| Compound | Symmetry | Case | Method | ΔE_sub [eV] |
|---|---|---|---|---|
| MgLa2Cu4Si3 | C222 | Zn substituting for Si (5-fold site), 1 in 9 | N12 | 1.40 |